Simulation summary

Calculations on the reaction O-H* + AlMe2(OiPr) → O-AlMe(OiPr)* + CH4 (first ligand exchange) on α-cristobalite SiO2(101) with 4.9 single silanols per nm² (1.63 nm² cell) with HSE06-D3(BJ)//r2SCAN+rVV10 (remark: not checked against measurements) yield a ΔE_ads before reaction (negative if bound) of -1.63 eV, a reaction energy after desorption of the gaseous product, relative to the separated reactants of -3.13 eV, an energy of the adsorbed products relative to the separated reactants, before desorption of -3.31 eV and an energy needed to release the adsorbed product into the gas phase of 0.18 eV.
Calculations on the reaction Cu(acac)2* → Cu(acac)* + acac* on Al-terminated θ-CuAl2(001) precovered with 1.6 CH3CH(CH2)CH3 per nm² (1.83 nm² cell, acac: acetylacetonate) with harmonic transition-state theory on optB88-vdW//rev-vdW-DF2 (remark: the same calculation in rev-vdW-DF2 missed its lab check on clean surfaces' barriers; the surface itself rearranges; counts from the reactant's rearranged layer; no saddle, as the path falls straight to the products; may be too fast, as any rise to the separated fragments isn't counted) yield a log10 of the reactive uptake coefficient at 300 °C, excluding site blocking by the layer of 0.0.
Calculations on one impact of a neutral 36 eV Ar atom on graphite cut parallel to the (0001) plane (incident along the normal, aimed at a point 0.1 Å from the middle of the widest gap between the top atoms, on a line that passes 1.32 Å from C at the top and 1.36 Å from C at the top, slab at 0 K, depths below the host's highest atom, negative above it) with r2SCAN molecular dynamics (remark: one trajectory, not a mean) yield a projectile depth at 1 fs of -3.17 Å, a projectile depth at 5.9 fs of -2.52 Å, a projectile depth at 10.9 fs of -1.87 Å, a projectile depth at 16.6 fs of -1.24 Å, a projectile depth at 19.4 fs of -0.99 Å and a projectile depth at 37.2 fs of -0.66 Å.
With DFT (PBEsol), we obtain for the band of the skeletal bend at Mo bonded to Cl and four O (mixed with the skeletal bend at Hf bonded to seven O; one mode per cell) at the reacting site after the step MoO2Cl2 → MoO2Cl* + Cl* on clean (-111) surface of HfO2 in the monoclinic phase (1.3 nm² cell) (remark: such values missed their lab check in r2SCAN+rVV10; the product may have lower forms) an ω_harm of 476 cm^-1.